First-principles data

an O vacancy holding one H in amorphous In-W-Zn oxide (In:W:Zn = 3:1:2)
functional: HSE06 (relaxed in HSE06)
remark: a learned potential made the glass; not checked against measurements; the RPA puts such levels lower in energy; single trapped electrons weren't searched, and may be lower in hybrids; at some sites another trap is over 1 eV lower
site-to-site standard deviation of the +1/-1 thermodynamic transition level: 0.31 eV
SD of the (+1/-1) CTL over sites, with any downhill hop taken in both charge states: 0.33 eV

α-cristobalite SiO2(101) with 4.9 single silanols per nm², etch step (*O)3Si(CH3) + Cl(g) → (*O)3Si(CH2•) + HCl(g) (Cl• taking H), 1.63 nm² cell
functional: HSE06-D3(BJ)//r2SCAN+rVV10 with a CCSD(T) cluster correction
remark: this method missed its lab check on barriers; semilocal DFT tends to lower or remove radicals' barriers
intrinsic activation barrier (referenced to the adsorbed reactants): 0.04 eV
overall energy barrier (largest increase from any state to a subsequent one, including desorption): 0.23 eV

IrSi (Pnma), point defect Li_Si, element-rich limits at μ_i = μ_i(pure element) or where a vacancy formation energy reaches zero, other compounds neglected
functional: RPBE on r2SCAN geometries
remark: not checked against measurements
heat of solution of bulk lithium at the Ir-rich limit: 0.48 eV
heat of solution of bulk lithium at the Si-rich limit: 1.80 eV

MoSi2 (I4/mmm), B at a vacancy trap on the Si sublattice, B with 5 Si and 5 Mo neighbors, incl. vacancy formation, μ_B from α-rhombohedral B, μ_Si from pure Si
functional: r2SCAN
remark: not checked against measurements; vacancy energies converge slowly with the cell's size in this crystal
dissolution energy neglecting zero-point vibrations: 1.64 eV